r2SCAN run on Sc3Cr3S7 [R3] finished: formation enthalpy = -1.6 eV per atom
r2SCAN+rVV10 run on Rb5Nb4VO15 [P1] finished: formation enthalpy = -2.7 eV per atom
r2SCAN+rVV10 run on Tl2CuBeCl6 [P21/m] finished: formation enthalpy = -1.2 eV per atom
r2SCAN+rVV10 run on Gd2Ta2C3 [R-3m] finished: formation enthalpy = -0.6 eV per atom
r2SCAN+rVV10 run on AgFeBr4 [I-4] finished: formation enthalpy = -0.6 eV per atom
r2SCAN+rVV10 run on BaMgHgAs2 [P3m1], without spin polarization finished: formation enthalpy = -0.9 eV per atom
r2SCAN run on CsMnAu4 [P-6m2] finished: formation enthalpy = -0.2 eV per atom
r2SCANh run on CuGaSi2N4 [I-4] finished: formation enthalpy = -0.9 eV per atom